First-principles data

| Formula | Symmetry | System | Functional | Remark | Result |
|---|---|---|---|---|---|
| aqueous cleavage of the Si-N bond of Si(NH2)2-NH in the ring Si(NH2)2NH(SiH2NH)2 (a cluster model of silicon nitride) by HF with H3O⁺ | - | explicit solvation by 3 extra waters, 1 molar etchant in preassociated form, associative channel | ωB97M-V/SMD//B3LYP-D4 | this method missed its lab check; the change with temperature is unreliable; probably overstates the barrier, as another protonated group would leave first; another path, with a much lower barrier, may be taken instead; ωB97M-V's Si-N barriers are far below those from measured etch rates | free energy of activation ΔG<sub>act</sub> (80 °C, max. rise from reactants or any prior minimum) 27.0 kJ mol⁻¹; log10 of the Eyring rate constant per bond (s⁻¹) at 80 °C and 1 M preassociated etchant 8.9 |
| a-Al<sub>2</sub>O<sub>3</sub> (7.2 OH/nm²) | - | reaction O-H* + AlMe2(OiPr) → O-AlMe2* + iPrOH (AlMe2(OiPr) = isopropoxodimethylaluminium) at a full inhibitor layer of aniline (bound by aniline + OH* → C6H6N* + H2O; 4.5 per nm²), less one molecule per cell,, lateral cell area: 1.11 nm² | HSE06-D3(BJ)//r2SCAN+rVV10 | not checked against measurements; one patch of a glass that a learned potential made; the slab has a lower form | ΔE<sub>rxn</sub> (separated reactants → adsorbed products) -0.88 eV; energy of the separated products relative to the separated reactants 0.06 eV |
| tungsten carbide WC | P-6m2 | Ni diffusing by the vacancy mechanism, occupying the C lattice site, associated with a missing C atom | RPBE on r2SCAN geometries | not checked against measurements | solute–vacancy binding energy (positive = attractive) 0.26 eV |
| the aqueous cleavage of the Si-N bond of Si(NH2)3-NHSiH3 (a cluster model of silicon nitride) by water (helped by ethylenediamine) | - | 3 further explicit waters, etchant at 1 mol/L, associative path | r2SCAN-D4/SMD//B3LYP-D4 | this method missed its lab check; the change with temperature is unreliable; probably overstates the barrier, as another protonated group would leave first; ωB97M-V's Si-N barriers are far below those from measured etch rates | log10 k (Eyring, per bond, k in s⁻¹, 80 °C, 1 M etchant) 2.0 |
| amorphous In2O3 | - | O atom (bonded to 4 In; 3.98 Å from the defect) (the lower in coupling of 2 such) at an O vacancy holding one H (charge +1; as H on metal; the missing O was bonded to 3 In; nearest metals In at 2.3 Å, In at 2.7 Å, In at 2.8 Å, In at 2.8 Å and In at 3.6 Å) | r2SCAN | such values missed their lab check; a learned potential made the glass | ¹⁷O quadrupole coupling constant (C_Q) -2.07 MHz; electric-field-gradient (EFG) asymmetry η 0.32 |
| the gas-phase reaction CF3C(O)CCOH → CF3C(O)CCO + H | - | - | a collision-limit estimate on CCSD(T)//PBE0-D3(BJ) with Lindemann falloff | not checked against measurements | decadic logarithm of the maximum rate coefficient in s⁻¹ at 300 °C in 100 Pa of N<sub>2</sub> -10.5 |
| [HfF(OH)<sub>5</sub>]²⁻ in aqueous solution | - | singlet with an octahedral ligand arrangement | B3LYP-D4/C-PCM with 12 explicit outer waters | - | average first-shell Hf–F distance 2.090 angstrom; mean Hf–O(hydroxido) bond length 2.109 angstrom; hydrogen-bond number N<sub>HB</sub> (donor: solute, acceptor: outer waters) 3; count of accepted hydrogen bonds from outer-sphere water 11 |
| gas-phase dissociation AlMe3(PH3) → AlMe3 + PH3 | - | - | PBE0-D3(BJ)//ωB97X-D3(BJ) | not checked against measurements | ΔE<sub>diss</sub>(0 K) 0.47 eV |
| abstraction reaction MoOCl<sub>3</sub> + H → MoOCl<sub>2</sub> + HCl in the gas phase | - | - | PW6B95-D3(BJ)//ωB97X-D3(BJ) | the same calculation in ωB97M-V missed its lab check on transition metals' reaction enthalpies | ΔH of reaction at 298 K -101.0 kJ mol⁻¹ |
| BN | F-43m | C at an interstitial site (C<sub>i</sub>), ground-state configuration along the migration path | PBEsol | a rival form or path lies close; not checked against measurements | lowest principal elastic dipole moment at charge 0 (positive sign: defect expands the lattice) 10.8 eV; intermediate eigenvalue of the elastic dipole tensor in charge state 0 (positive for lattice expansion) 28.2 eV; largest principal value of the elastic dipole tensor in charge state 0 (positive for lattice expansion) 42.6 eV |
| N_O with added H near the a-Al<sub>2</sub>O<sub>3</sub>/a-InGaZnO<sub>4</sub> interface | - | depth in a-InGaZnO<sub>4</sub> = 2.7 Å, relative to interface 2 | HISS | one site in one model; shallow levels aren't counted; includes a wider rearrangement of the stack; its depth differs with its charge | stable charge state q at E<sub>F</sub> = E<sub>V</sub> (amorphous InGaZnO<sub>4</sub>) 4 e; thermodynamically stable charge state for E<sub>F</sub> at the a-InGaZnO<sub>4</sub> CBM 0.00 e |
| monoclinic (P21/c) Hf0.5Zr0.5O2 with Ti on 3.12% of the cation sites | - | stress-free, one quasi-random Zr16Hf15TiO64 cell | HSE06 | not checked against measurements | calculated band gap E<sub>g</sub> (counting any defect levels) 4.72 eV |